DFT results

Zn5BeS4Te2 in #156 by HSEsol => theoretical E_g (direct) 1.161 eV
Al2CuAgS4 in #121 by DFT-HSE06 => E_f -0.90 eV per atom
C6H6IP in #11 by r2SCAN+D3(BJ) => hole eff. mass (directional harmonic avg.) 2.951 mₑ
Fe2As2O7 in #14, at the lattice parameters of Fe2P2O7 by TASK => theoretical E_gap 0.00 eV
AlGa6Mg in #123 by DFT-HSE06 => E_f 0.00 eV per atom
Pd2TeSeO6 in Cm, +2% uniaxial strain along [010] by PBE0 => theoretical E_g (direct) 3.481 eV
Al3RhHg2 in #166, pressurized to 10 GPa by HSEsol => cell volume per atom 15.8 A^3/atom
Ga6PAs5 in #146 by DFT-HSE06 => E_f -0.47 eV per atom
Zr8Co3Cu in C222, +1% biaxial strain in the (010) plane, other dimensions held by EAM (force field) => strain energy 3.152 meV/atom, direction-averaged in-plane stress σ_ip (positive for tension) 2.695 GPa
ZrSiC2 in #26 by PET-MAD-S 1.6 (machine-learned potential) => Voigt–Reuss–Hill shear modulus 54.82 GPa, polycrystalline Young's modulus (Hill) 147.9 GPa, ν_VRH 0.349, v_L (polycrystal) 7.190 km s⁻¹, transverse wave speed c_T in a polycrystalline solid 3.466 km s⁻¹, Debye temperature (elastic) 492.8 K
Ga4Al3N3As4 in Imm2, +3% biaxial strain in the (010) plane by DFT-r2SCAN => distance from Ga to its farthest first-shell neighbor 2.414 Å, out-of-plane strain ε_⊥ for the (010) orientation -1.691 %
InAg2Gd2 in #127, at the lattice parameters of Gd2Ni2In by HSEsol => theoretical E_gap 0.00 eV
rocksalt gallium telluride in #225 by rSCAN => DOS within ~0.2 eV of E_F 0.390 states/eV per atom, average Fermi velocity 11.54 10⁵ m/s
ZnRh2Ba2 in #166, +1.6% (10-10) biaxial strain by DFT-PBEsol => cell volume per atom 32.9 A^3/atom
Cu3RhTiHf in #99 by DFT-r2SCAN => E_f -0.35 eV per atom
PtU in #63, +3.6% (001) biaxial strain by DFT-PBEsol (remark: doubtful: a label or description may not fit the structure that was computed; without LO-TO splitting) => ω_max(Γ) 139 1/cm
Cu2CaS2 in #164 by DFT-PBEsol => theoretical E_gap 1.15 eV
monoclinic Pt3Si, -0.75% (001) biaxial strain by DFT-r2SCAN => cell volume per atom 14.8 A^3/atom
MgAl2GeN4 in I-42m by mBJ (remark: doubtful) => hole eff. mass (directional harmonic avg.) 0.922 mₑ
ScB3N4 in #38, atomic ordering with Ima2 symmetry by DFT-r2SCAN (remark: doubtful: a label or description may not fit the structure that was computed) => energy relative to the P-43m ordering -236.8 meV/atom
LaRhSiP in P4/nmm by PET-OMat-S (machine-learned potential) => cell volume per atom 20.0 A^3/atom
TaHfC2 in C2/m by LAK (remark: doubtful: it includes the strain energy of another functional's geometry) => E_f -0.90 eV per atom
Cu8Hg in #139 by GFN1-xTB (tight binding) => C44 11.30 GPa, ν_VRH 0.383, v_L (polycrystal) 2.578 km s⁻¹, transverse wave speed c_T in a polycrystalline solid 1.122 km s⁻¹, Debye temperature (elastic) 153.3 K
MgSr2Se3 in #71 by M08-SO => theoretical E_gap 4.74 eV